We ran r2SCAN on a neutral Zn-site vacancy (V_Zn) (4-fold site) in BaPtZn3 (I4mm, tetragonal) (25-atom cell) and found that its D(E) averaged from about 0.4 eV below to about 0.4 eV above EF is 0.455 states/eV per atom.
When IrCo3Ni (R3m, rhombohedral) is calculated with PBEsol, the V/N is 11 A^3/atom.
We ran BLYP on neutral antisite Pt on the Ir sublattice (Pt_Ir) in Ir2Co2PtAl5 (C2/m, monoclinic) (30-atom cell) and found that its D(E) averaged from about 0.4 eV below to about 0.4 eV above EF is 0.387 states/eV per atom.
When a neutral C interstitial in MgSc2CSb (P4/mmm) (30-atom cell) is calculated with PBEsol, the D(E) averaged from about 0.4 eV below to about 0.4 eV above EF is 0.369 states/eV per atom.
When a neutral Al-site vacancy (V_Al) in NiAl6 (R-3, rhombohedral) (63-atom cell) is calculated with LDA, the D(E) averaged from about 0.4 eV below to about 0.4 eV above EF is 0.380 states/eV per atom.
We ran r2SCAN on Au2In (I4mm, tetragonal) and found that its a-axis length is 11.17 Å and its c-axis lattice parameter is 8.418 Å.
We ran r2SCAN on Sr substituting for In in chalcopyrite CuInS2 (I-42d) (1 in 8) and found that its a-axis length is 5.538 Å, its c-axis lattice parameter is 11.32 Å, its mean distance between the dopant and its 4 nearest neighbours is 2.778 Å and its relative change in mean atomic volume is 2.310 %.
We ran HSE06 on a (110)-oriented surface of Mn2AlSi (P4/mmm, tetragonal) (4.1 Å film) (remark: doubtful: it includes the strain energy of another functional's geometry) and found that its surface energy is 0.0 J/m2.